First-principles data

CdInAsTe (Pmn21) was studied in r2SCAN+rVV10, where its formation energy per atom equals -0.41 eV/atom.
Within r2SCAN+rVV10, Ac7ZnGa3ThN12 (P-1) is found to have a formation energy per atom of -1.23 eV/atom.
Within r2SCAN+rVV10, LaBiOS2 (R-3m) is found to have a formation energy per atom of -1.96 eV/atom.
BaNiO3 (R-3m) was studied in r2SCAN+U, where its formation energy per atom equals -1.82 eV/atom.
CsNbTe2 (P63/mmc) was studied in r²SCAN, where its formation energy per atom equals -0.74 eV/atom.
CsTi3Bi3 (C2/m) (no spin) was studied in r2SCAN+rVV10, where its formation energy per atom equals -0.38 eV/atom.
Ga12O17 (P-1) was studied in r²SCAN, where its formation energy per atom equals -2.02 eV/atom.
Ra9Pd6O2 (R-3) was studied in r²SCAN, where its formation energy per atom equals -0.90 eV/atom.
TlAg3Al4O12 (Im-3) was studied in r²SCAN, where its formation energy per atom equals -1.76 eV/atom.
Within r²SCAN, Hg2In8SnSe3S13 (R3m) is found to have a formation energy per atom of -0.65 eV/atom.
Within r²SCAN, Ca6Au5 (Immm) is found to have a formation energy per atom of -0.75 eV/atom.
MgGa26N27 (F-43m) was studied in r²SCAN, where its formation energy per atom equals -0.62 eV/atom.
NaAg2Mg2Ga3S8 (P2) was studied in HSE, where its formation energy per atom equals -0.97 eV/atom.
Within r2SCAN+rVV10, TlAgI2 (I4/mcm) is found to have a formation energy per atom of -0.51 eV/atom.
Ca4EuO(BO3)3 (Cm) was studied in r²SCAN, where its formation energy per atom equals -3.13 eV/atom.
Within r²SCAN, KSnIBr2 (Pnma) is found to have a formation energy per atom of -1.20 eV/atom.